First-principles data

Formula & Symmetry & Case & Theory & Result \\
\hline
sodalite-type Cd₄Al₆O₁₂S & - & - & DFT-HSE06 & calculated widest DOS gap near the Fermi level EF 4.355 eV; calculated electronic gap between occupied and empty levels 4.355 eV \\
LaVO4 & I41/a & (001) surface, 14.8 Å film & DFT-PBEsol & ionization energy 6.83 eV \\